rVV10 run on C4H3P3 (space group Pc, #7) finished: ΔHf = 0.32 eV/atom
rev-vdW-DF2 run on YSCl (space group Pmmn, #59) finished: ΔHf = -2.38 eV/atom
MACE-MPA-0 (machine-learned potential) run on TiRh4In3 (space group I4/mmm, #139) (remark: doubtful: it relaxed to a cell whose proportions differ from the given one's by over 8%) finished: ΔHf = -0.55 eV/atom
r2SCAN+rVV10 run on SbSe2 (space group P-3m1, #164) (remark: doubtful: it includes the strain energy of another functional's geometry) finished: ΔHf = -0.19 eV/atom
hybrid DFT (HSE06) run on Y3RhPd2Ga3 (space group P-62m, #189) (remark: doubtful: it includes the strain energy of another functional's geometry) finished: ΔHf = -1.03 eV/atom
DFT (r2SCAN) run on Cu3GaS6 (space group Cmmm, #65) (remark: doubtful: it relaxed to a cell whose proportions differ from the given one's by over 8%) finished: ΔHf = -0.11 eV/atom
rev-vdW-DF2 run on Ti4Ru2CoCu (space group Amm2, #38) (remark: doubtful: it includes the strain energy of another functional's geometry) finished: ΔHf = -0.47 eV/atom
PET-MAD-S 1.6 (machine-learned potential) run on La2NTeF (space group C2/m, #12) finished: ΔHf = -2.61 eV/atom
MS-PBEl run on PbZn4S3Te2 (space group I4/mmm) (remark: doubtful: it includes the strain energy of another functional's geometry) finished: ΔHf = -0.19 eV/atom
DFT (r2SCAN) run on Ta2GaC MAX phase finished: ΔHf = -0.59 eV/atom
DFT (LDA) run on BaSrSi4 (space group P6/mmm) (remark: doubtful: it includes the strain energy of another functional's geometry) finished: ΔHf = -0.45 eV/atom
hybrid DFT (HSE06) run on CaYCu2Sn2 (space group P-3m1, #164) finished: ΔHf = -0.59 eV/atom
DFT-PBEsol run on V2WMn2 (space group R-3m, #166) finished: ΔHf = -0.08 eV/atom
TM run on MgAu2Al (space group Fm-3m, #225) finished: ΔHf = -0.41 eV/atom
PET-OMat-S (machine-learned potential) run on TiWV2C4 (space group C2/m, #12) finished: ΔHf = -0.45 eV/atom
rev-vdW-DF2 run on Ti2Se3Te (space group P-6m2) finished: ΔHf = -0.91 eV/atom
DFT (r2SCAN) run on AgCuHgZrS4 (space group I-4, #82) finished: ΔHf = -0.74 eV/atom
SCAN+rVV10 run on Mg2AlBiO6 (space group R3, #146) finished: ΔHf = -2.41 eV/atom
hybrid DFT (HSE06) run on Au2Sn (space group Fm-3m) finished: ΔHf = 0.03 eV/atom
vdW-DF-C09 run on Sc4Ir2Mg (space group R-3m) (remark: doubtful: it includes the strain energy of another functional's geometry) finished: ΔHf = -0.63 eV/atom
PET-OMAD-S (machine-learned potential) run on Sc2NbSb (space group Ama2) finished: ΔHf = -0.40 eV/atom
BEEF-vdW run on SrWF6 (space group Fm-3m, #225), I4/m starting geometry finished: ΔHf = -2.97 eV/atom
DFT-PBEsol run on WNi7 (space group P-6m2, #187) finished: ΔHf = -0.04 eV/atom
r2SCAN+SOC run on Ru4CuGa5 (space group P4/mmm, #123) finished: ΔHf = -0.29 eV/atom